At the r2SCAN+rVV10 level, Mg4HgO5 (space group P21/m) shows a formation energy from the elements of -2.46 eV atom⁻¹.
At the r2SCAN+rVV10 level, PmP2O6Br (space group P21) shows a formation energy from the elements of -2.64 eV atom⁻¹.